First-principles data

Task: estimate the DFT-r2SCAN result for Ga3AlP2Sb2 [R3m] (remark: without LO-TO splitting).
Answer: highest optical phonon frequency at Γ 431 cm^-1

Q: What does DFT-HSE06 give for ordered Cs0.25Rb0.5K0.25H [P4/mmm, No. 123] (-4.5% biaxial (001) strain at constant perpendicular cell length)?
A: The calculated energy gap is 3.10 eV.

Experimentally, Si0.5Ge0.5 (alloy, amorphous) has an optical gap of 1.45 eV (film, hydrogenated a-Si,Ge:H, about 50 at.% Ge, glow discharge, Tauc plot).
Task: estimate the DFT-HSE06 result for ordered Si0.5Ge0.5 [Pmna, No. 53].
Answer: calculated energy gap 0.96 eV

Q: What does DFT-r2SCAN give for VRbOCl4 [C2, No. 5]?
A: The calculated energy gap is 1.47 eV.